According to DFT (r2SCAN), Cr3NiSi4 (R3) (remark: doubtful: it includes the strain energy of another functional's geometry) has a formation energy of -0.18 eV atom⁻¹.
According to PET-OMat-S (machine-learned potential), rhombohedral ordered In0.2Sc0.8N (No. 166) has a formation energy of -1.51 eV atom⁻¹.
According to MACE-MPA-0 (machine-learned potential), rhombohedral CsYCl2Br2 (No. 160) has a formation energy of -2.09 eV atom⁻¹.
At the DFT-PBEsol level, MgAl2Se2S2 (C2) shows a bulk modulus K of 42 GPa.
According to DD-RSH-CAM, rhombohedral Na3YCl6 (sodium yttrium chloride) (No. 148) has a theoretical minimum direct band gap of 8.993 eV.
At the EAM (force field) level, Ni3Au (Pm-3m) shows a G_VRH of 49.67 GPa, a VRH-averaged elastic modulus E of 133.8 GPa, an elastic stiffness coefficient c11 of 182.9 GPa, an elastic stiffness coefficient c12 of 127.2 GPa, an elastic stiffness coefficient c44 of 73.12 GPa and a Voigt-Reuss-Hill Poisson ratio ν_VRH of 0.347.
According to MACE-MPA-0 (machine-learned potential), monoclinic TiNbPd4 intermetallic (No. 12) has a cell volume per atom of 15.8 Å³ per atom.
At the hybrid DFT (HSE06) level, rhombohedral KNaSr2Cl6 (potassium sodium strontium chloride) (No. 146) shows an a of 7.451 angstrom, a unit cell dimension c of 19.75 angstrom, a mass density of 2.361 g/cm³, an average nearest-neighbor distance ⟨dNN⟩ of 2.894 angstrom, a d_min(Sr–first shell) of 2.870 angstrom and a maximum distance from Sr to its first-shell neighbors of 2.934 angstrom.
At the AM05 level, monoclinic B3AsSb2 (No. 8) shows an electronic DOS in a window of about ±0.2 eV centered on the Fermi energy of 0.150 states/eV per atom.
At the r2SCAN+rVV10 level, HfMoZr4N6 (Pm) (-1.2% uniaxial strain along [001]) shows a theoretical energy band gap of 0.00 eV.
According to DFT (LDA), Zr3Ni4Ge4 (Immm) has a theoretical energy band gap of 0.00 eV.
At the BEEF-vdW level, orthorhombic Ta6V2Pd intermetallic (No. 71) (uniaxial strain ε = +0.5% along [010]) shows a cell volume per atom of 17.0 Å³ per atom.
According to DFT (r2SCAN), rhombohedral TiVN2 (titanium vanadium nitride) (No. 166) ((0001) in-plane biaxial strain of -0.75%) has an a of 2.935 angstrom, a unit cell dimension c of 28.95 angstrom, a mass density of 5.849 g/cm³, an average nearest-neighbor distance ⟨dNN⟩ of 2.070 angstrom, a d_min(N–first shell) of 2.051 angstrom and a maximum distance from N to its first-shell neighbors of 2.113 angstrom.
At the hybrid DFT (HSE06) level, monoclinic RbTlCu4Cl4I2 (No. 6) shows a theoretical energy band gap of 3.61 eV.
At the DFT (r2SCAN) level, monoclinic Cd4HgS3Te2 (No. 8) shows a formation energy of -0.59 eV atom⁻¹.
According to hybrid DFT (HSE06), tetragonal LaAu2Li2 intermetallic (No. 139) ((001) in-plane biaxial strain of +0.8%) has a cell volume per atom of 21.5 Å³ per atom.